Within DFT-PBEsol, Ru3CuGa4 (R-3m) (at 4 GPa) is found to have a density of electronic states g(E) within roughly 0.2 eV on either side of the Fermi level of 0.263 states/eV per atom.
Within BLYP, ZrNi2Al5 (I4/mmm) is found to have a V/N of 15 A^3/atom.
Within OFR2, TiCr5Al2 (P-4m2) (on the lattice of TiCr5Ga2) is found to have a calculated E_gap of 0.0 eV.
Within DFT (LDA), CuHg2AlTe4 (Pmn21) is found to have an E_f of -0.2 eV per atom.